## PtNa₂KO₂ (Pnnm, #58)
HSE06 results
calculated band gap: 1.7 eV